Simulation summary

formula  system  theory  remark  result
Ga2O3 with an amorphous structure  O atom (bonded to 3 Ga; 1.89 Å from the defect) at an O vacancy (charge 0; the missing O was bonded to 3 Ga; nearest metals Ga at 1.3 Å, Ga at 1.8 Å, Ga at 1.9 Å, Ga at 3.2 Å and Ga at 3.4 Å)  r²SCAN  not checked against measurements; a learned potential made the glass; includes a lasting rearrangement of the glass; with the core hole its sign may differ  O 1s BE shift (initial state only) vs. mean O BE of the defect-free film 0.07 eV; O 1s binding energy shift in the initial-state approximation, relative to the same atom without the defect 0.23 eV
amorphous-phase Si4O5N2  reaction Si-N + NH3 → Si-NH2 + H-N of one molecule with one Si-N bond, for one typical Si–N bond of length 1.76 Å, Si bound to 3 O and 1 N, departing N bound to 3 Si, Si–N–Si angles of 111° and 119° to this bond  r²SCAN on r²SCAN+rVV10 geometries  not checked against measurements; a learned potential made the glass  E(pre-reaction complex) − E(empty glass) − E(free molecule) 0.19 eV
an O vacancy near the interface of amorphous Al2O3 on amorphous InGa3Zn2O8  1.7 Å into the amorphous InGa3Zn2O8 from interface 2, total charge +1, reaction: H in the O vacancy → the vacancy + H on a nearby anion  HSE06 + transition-state theory with a kT/h prefactor  one path at one site in one model; an end point may not be fully relaxed; not checked against measurements  log10 of the forward rate constant (s⁻¹) from the ZPE-corrected barrier at 125 °C -8.4; log10 of the forward rate constant (s⁻¹) from the ZPE-corrected barrier at 400 °C 0.5
Cu_4/Ge(100)-p(2×2), clean, asymmetric dimers  before reaction with the surface  r²SCAN+rVV10  this method missed its lab check; may include a change of the surface itself; an atom lies within the surface  energy of the heaped or upright form less the flat-lying form 0.26 eV